Simulation summary

AgTaO$_{3}$ (silver tantalate) (R$\bar{3}$c); r²SCAN+rVV10 (remark: doubtful: it includes the strain energy of another functional's geometry); formation energy from the elements -2.30 eV/atom
BaHfS$_{3}$ (barium hafnium sulfide) (R$\bar{3}$c); hybrid DFT (HSE06); formation energy from the elements -2.04 eV/atom